Computed values

In experiments on Fe (Im-3m), the mean surface energy is 1.95 J/m². At the PET-OMat-S (machine-learned potential) level, the (111) surface plane of bcc Fe (d$_{slab}$ = 6.6 Å) shows a specific surface energy of 2.78 J/m^2.
At the LDA level, the (11$\bar{2}$0) surface plane of LaNi$_{2}$Si (R$\bar{3}$m) (d$_{slab}$ = 8.0 Å) shows a specific surface energy of 1.76 J/m^2.
According to PBEsol, the (010) surface plane of InSn (C2/m) (d$_{slab}$ = 9.9 Å) has a specific surface energy of 0.47 J/m^2.
According to r2SCAN+rVV10, the (110) surface plane of Heusler Ru$_{2}$TiSn (Fm$\bar{3}$m) (d$_{slab}$ = 8.8 Å) (remark: doubtful: it includes the strain energy of another functional's geometry) has a specific surface energy of 2.52 J/m^2.
At the PBEsol level, the (001) surface of rock-salt ScBi (Fm-3m) (5.9 Å film) shows a specific surface energy of 0.56 J/m^2.
At the vdW-DF-cx level, the (100) surface of Sr4PdPb (Pmn21) (10.7 Å film) (remark: doubtful: it includes the strain energy of another functional's geometry) shows a specific surface energy of 0.71 J/m^2.
As measured, Cu (fcc, Fm-3m) has a mean surface energy of 1.75 J/m². At the BLYP level, the (111) surface plane of fcc Cu (d$_{slab}$ = 4.1 Å) (remark: doubtful: it includes the strain energy of another functional's geometry) shows a specific surface energy of 0.67 J/m^2.
According to PET-MAD-S 1.6 (machine-learned potential), the (001) surface plane of HfTiSi$_{4}$ (C2/m) (d$_{slab}$ = 14.5 Å) has a specific surface energy of 1.88 J/m^2.